DFT results

With DD-r2SCANH with spin-orbit coupling, we obtain for Ag3PSe4 [#31] an excess of the least direct gap over the band gap by DD-r2SCANH of 0.16 eV.
With DD-r2SCANH with spin-orbit coupling, we obtain for CaO8V2Zr [#119] an excess of the least direct gap over the band gap by DD-r2SCANH of 0.00 eV.
With DD-r2SCANH with spin-orbit coupling, we obtain for ordered Cd0.5Zn0.5S [#115] an excess of the least direct gap over the band gap by DD-r2SCANH of 0.00 eV.
With DD-r2SCANH with spin-orbit coupling, we obtain for Ga4O8Ti [#12] an excess of the least direct gap over the band gap by DD-r2SCANH of 0.02 eV.
With DD-r2SCANH with spin-orbit coupling, we obtain for Cs2Se4W [#62] an excess of the least direct gap over the band gap by DD-r2SCANH of 0.00 eV.
Calculations on AgPS3 [#12] with DD-r2SCANH with spin-orbit coupling yield an excess of the least direct gap over the band gap by DD-r2SCANH of 0.30 eV.
With DD-r2SCANH, we obtain for ErCuW2O8 [P2/c] (remark: 4f levels left out) an excess of the least direct gap over the band gap by DD-r2SCANH of 0.19 eV.
With DD-r2SCANH with spin-orbit coupling, we obtain for Ba4O10Sn3 [#64] an excess of the least direct gap over the band gap by DD-r2SCANH of 0.02 eV.
With DD-r2SCANH with spin-orbit coupling, we obtain for Cl2Cs4S [#141] an excess of the least direct gap over the band gap by DD-r2SCANH of 0.00 eV.
With DD-r2SCANH with spin-orbit coupling, we obtain for Al2CuLiS4 [#82] an excess of the least direct gap over the band gap by DD-r2SCANH of 0.00 eV.
With DD-r2SCANH with spin-orbit coupling, we obtain for ordered CdTe0.8S0.2 [#44] an excess of the least direct gap over the band gap by DD-r2SCANH of 0.00 eV.
Calculations on Mg3ZnO4 [Pm-3m] with DD-r2SCANH with spin-orbit coupling yield an excess of the least direct gap over the band gap by DD-r2SCANH of 1.07 eV.
With DD-r2SCANH with spin-orbit coupling, we obtain for AsO5V [#14] an excess of the least direct gap over the band gap by DD-r2SCANH of 0.01 eV.
Calculations on AgKS3Te [#14] with DD-r2SCANH with spin-orbit coupling yield an excess of the least direct gap over the band gap by DD-r2SCANH of 0.00 eV.
Calculations on BaO11Ti5 [#14] with DD-r2SCANH with spin-orbit coupling yield an excess of the least direct gap over the band gap by DD-r2SCANH of 0.00 eV.
Calculations on BSe3Tl [#9] with DD-r2SCANH with spin-orbit coupling yield an excess of the least direct gap over the band gap by DD-r2SCANH of 0.53 eV.